Task: estimate the r²SCAN-D4//ωB97X-D3(BJ) result for gaseous Al(tBu)3 (name: tris(tert-butyl)aluminium) (remark: this method's mean absolute error is over its lab check's limit).
Answer: vertical IP 7.65 eV